DFT results

crystal & symmetry & theory & cell volume per atom [Å3/atom] \\
\hline
CsRb2Br3F6 & C2/m & r²SCAN & 28.3 \\
Ag2Cu3Zn & P4/mmm & PBEsol & 13.5 \\